First-principles data

[r²SCAN] Au2CaSr2 (P4/mbm), (100) slab, thickness t = 12.1 Å: work function = 2.6 eV
[GAM] CaLaZnIn, (110) film, about 8 Å thick, with Sr for the outermost Ca: work function = 3.0 eV
[HSE] Al4CuRh5 (P4/mmm), (110) slab, thickness t = 6.3 Å: work function = 4.8 eV
[GGA-PBEsol] ScY4Sb5, (100)-oriented film, parent-cubic {310} orientation, thickness of about 14 Å, with replacement of the outermost yttrium by lutetium: work function = 4.3 eV
[HISS] GaAg2Sr2 (C2/c), (100) slab, thickness t = 10.0 Å: work function = 2.5 eV
[LDA] SnNi2As (Pmmn), (001) slab, thickness t = 19.5 Å: work function = 4.6 eV
[r²SCAN] Rh2TaMg (P4/mmm), (110) slab, thickness t = 6.4 Å: work function = 4.5 eV
[r²SCAN] PtRhFeMg (F-43m), (110) slab, thickness t = 4.3 Å: work function = 4.3 eV
[HSE] Au3V (P4/nmm), (001) slab, thickness t = 13.3 Å: work function = 4.9 eV
[SCAN+rVV10] Sn2CuAu2Ni (Immm), (100) slab, thickness t = 7.9 Å: work function = 4.8 eV
[r²SCAN] AlNiRh2 (Fm-3m), (110) slab, thickness t = 4.2 Å: work function = 4.7 eV
[HSE] AlLa2Si (P2_1/m), (100) slab, thickness t = 5.8 Å: work function = 3.3 eV
[optB88-vdW] Rh6Al2B (Fm-3m), (111) surface, 13.5 Å film: work function = 5.2 eV
[r²SCAN] Zr4N3 (I4/mmm), (100) surface, 11.4 Å film: work function = 2.7 eV
[HISS] Ca5Au4Ge (P4/mmm), (110) surface, 10.0 Å film: work function = 3.0 eV
[r²SCAN+SOC] Ru4WV5 (P4/mmm), (110) slab, thickness t = 8.5 Å: work function = 4.8 eV
[GGA-PBEsol] CeSbTe, (001) film, about 9 Å thick, with S for the outermost Te: work function = 4.1 eV
[LDA] Ag2Al (P21/m), (010) surface, 8.9 Å film: work function = 4.5 eV
[GGA-PBEsol] SnY2C (P6_3/mmc), (11-20) slab, thickness t = 7.2 Å: work function = 2.4 eV
[r²SCAN] NiCo (C2/m), (001) slab, thickness t = 7.5 Å: work function = 4.8 eV
[rev-vdW-DF2] PdSrBa2 (Immm), (010) slab, thickness t = 9.1 Å: work function = 2.3 eV
[GGA-PBEsol] Al5P3As2 (C2), (100) surface, 4.4 Å film: work function = 4.8 eV
[r²SCAN] PtCo (P4/nmm), (110) slab, thickness t = 7.6 Å: work function = 5.1 eV
[HISS] Sn3In3Au3Pd (P3m1), (11-20) slab, thickness t = 4.4 Å (remark: doubtful): work function = 4.3 eV